Simulation summary

Formula  Symmetry  Method  Result
iron indium tin sulfide (Fe3InSnS2)  R-3m, rhombohedral  r²SCAN  Drude plasma energy ħΩ_p 3.10 eV; root mean square (RMS) electron velocity on the Fermi surface 4.49 ×10⁵ m/s; interconnect figure of merit ρλ 29.2 ×10⁻¹⁶ Ω m²; ω_p,min 1.93 eV; maximum plasma energy ħω_p 3.55 eV; resistivity scaling figure of merit ρλ for the best axis 23.0 ×10⁻¹⁶ Ω m²
Ta-Nb-W compound Ta8NbW2  C2/m, monoclinic  r²SCAN  Drude plasma energy ħΩ_p 5.68 eV; root mean square (RMS) electron velocity on the Fermi surface 4.67 ×10⁵ m/s; interconnect figure of merit ρλ 7.80 ×10⁻¹⁶ Ω m²; ω_p,min 5.46 eV; maximum plasma energy ħω_p 6.09 eV; resistivity scaling figure of merit ρλ for the best axis 7.03 ×10⁻¹⁶ Ω m²
nickel zinc germanide (Ni7Zn6Ge2)  Fd-3m, cubic  r²SCAN  Drude plasma energy ħΩ_p 3.21 eV; root mean square (RMS) electron velocity on the Fermi surface 3.35 ×10⁵ m/s; interconnect figure of merit ρλ 17.7 ×10⁻¹⁶ Ω m²
IrPt2Sb6  P-31m  r²SCAN  Drude plasma energy ħΩ_p 3.06 eV; root mean square (RMS) electron velocity on the Fermi surface 5.06 ×10⁵ m/s; interconnect figure of merit ρλ 28.1 ×10⁻¹⁶ Ω m²; ω_p,min 2.70 eV; maximum plasma energy ħω_p 3.68 eV; resistivity scaling figure of merit ρλ for the best axis 19.9 ×10⁻¹⁶ Ω m²
Mg-Rh-In compound MgRh2In2  Imma, orthorhombic  r²SCAN  Drude plasma energy ħΩ_p 4.54 eV; root mean square (RMS) electron velocity on the Fermi surface 7.26 ×10⁵ m/s; interconnect figure of merit ρλ 18.2 ×10⁻¹⁶ Ω m²; ω_p,min 3.93 eV; maximum plasma energy ħω_p 5.22 eV; resistivity scaling figure of merit ρλ for the best axis 14.3 ×10⁻¹⁶ Ω m²
Mg10Ag3Ga3  P-62m  r²SCAN  Drude plasma energy ħΩ_p 4.42 eV; root mean square (RMS) electron velocity on the Fermi surface 7.82 ×10⁵ m/s; interconnect figure of merit ρλ 21.0 ×10⁻¹⁶ Ω m²; ω_p,min 4.39 eV; maximum plasma energy ħω_p 4.47 eV; resistivity scaling figure of merit ρλ for the best axis 20.2 ×10⁻¹⁶ Ω m²
Y-Ga-Al compound Y2Ga2Al  P4/mbm, tetragonal  r²SCAN  Drude plasma energy ħΩ_p 3.61 eV; root mean square (RMS) electron velocity on the Fermi surface 4.64 ×10⁵ m/s; interconnect figure of merit ρλ 18.5 ×10⁻¹⁶ Ω m²; ω_p,min 3.48 eV; maximum plasma energy ħω_p 3.67 eV; resistivity scaling figure of merit ρλ for the best axis 18.2 ×10⁻¹⁶ Ω m²
calcium platinum zinc phosphide (Ca2Pt7ZnP3)  I-4m2, tetragonal  r²SCAN  Drude plasma energy ħΩ_p 2.41 eV; root mean square (RMS) electron velocity on the Fermi surface 3.57 ×10⁵ m/s; interconnect figure of merit ρλ 33.3 ×10⁻¹⁶ Ω m²; ω_p,min 1.23 eV; maximum plasma energy ħω_p 2.82 eV; resistivity scaling figure of merit ρλ for the best axis 24.8 ×10⁻¹⁶ Ω m²
Zr-Pt-Au compound ZrPt2Au  I-4m2, tetragonal  r²SCAN  Drude plasma energy ħΩ_p 4.51 eV; root mean square (RMS) electron velocity on the Fermi surface 6.94 ×10⁵ m/s; interconnect figure of merit ρλ 17.7 ×10⁻¹⁶ Ω m²; ω_p,min 4.29 eV; maximum plasma energy ħω_p 4.61 eV; resistivity scaling figure of merit ρλ for the best axis 17.3 ×10⁻¹⁶ Ω m²
La-Pt-Au compound LaPt2Au4  I4/mmm, tetragonal  r²SCAN  Drude plasma energy ħΩ_p 4.53 eV; root mean square (RMS) electron velocity on the Fermi surface 6.48 ×10⁵ m/s; interconnect figure of merit ρλ 16.5 ×10⁻¹⁶ Ω m²; ω_p,min 2.82 eV; maximum plasma energy ħω_p 5.18 eV; resistivity scaling figure of merit ρλ for the best axis 13.0 ×10⁻¹⁶ Ω m²
La4IrAsS2  P2/m, monoclinic  r2SCAN+rVV10  Drude plasma energy ħΩ_p 2.36 eV; root mean square (RMS) electron velocity on the Fermi surface 2.80 ×10⁵ m/s; interconnect figure of merit ρλ 26.6 ×10⁻¹⁶ Ω m²; ω_p,min 1.94 eV; maximum plasma energy ħω_p 2.77 eV; resistivity scaling figure of merit ρλ for the best axis 19.8 ×10⁻¹⁶ Ω m²
hafnium selenide (HfSe)  P63/mmc, hexagonal  r²SCAN  Drude plasma energy ħΩ_p 3.56 eV; root mean square (RMS) electron velocity on the Fermi surface 5.84 ×10⁵ m/s; interconnect figure of merit ρλ 25.7 ×10⁻¹⁶ Ω m²; ω_p,min 3.53 eV; maximum plasma energy ħω_p 3.61 eV; resistivity scaling figure of merit ρλ for the best axis 24.3 ×10⁻¹⁶ Ω m²
Ba-Sr-Zn compound BaSrZn2  P4/mmm, tetragonal  r²SCAN  Drude plasma energy ħΩ_p 4.49 eV; root mean square (RMS) electron velocity on the Fermi surface 6.07 ×10⁵ m/s; interconnect figure of merit ρλ 15.7 ×10⁻¹⁶ Ω m²; ω_p,min 4.34 eV; maximum plasma energy ħω_p 4.78 eV; resistivity scaling figure of merit ρλ for the best axis 14.2 ×10⁻¹⁶ Ω m²
Mg-Zr-Co compound Mg2ZrCo  P4mm, tetragonal  r²SCAN  Drude plasma energy ħΩ_p 3.64 eV; root mean square (RMS) electron velocity on the Fermi surface 4.74 ×10⁵ m/s; interconnect figure of merit ρλ 19.3 ×10⁻¹⁶ Ω m²; ω_p,min 2.75 eV; maximum plasma energy ħω_p 4.01 eV; resistivity scaling figure of merit ρλ for the best axis 16.1 ×10⁻¹⁶ Ω m²
YMg4Pd2  P42/mnm  r²SCAN  Drude plasma energy ħΩ_p 4.66 eV; root mean square (RMS) electron velocity on the Fermi surface 5.87 ×10⁵ m/s; interconnect figure of merit ρλ 14.3 ×10⁻¹⁶ Ω m²; ω_p,min 4.21 eV; maximum plasma energy ħω_p 5.45 eV; resistivity scaling figure of merit ρλ for the best axis 11.0 ×10⁻¹⁶ Ω m²
Zr2AuZn2  P4/mbm  r²SCAN  Drude plasma energy ħΩ_p 2.71 eV; root mean square (RMS) electron velocity on the Fermi surface 3.00 ×10⁵ m/s; interconnect figure of merit ρλ 21.6 ×10⁻¹⁶ Ω m²; ω_p,min 2.09 eV; maximum plasma energy ħω_p 3.64 eV; resistivity scaling figure of merit ρλ for the best axis 12.4 ×10⁻¹⁶ Ω m²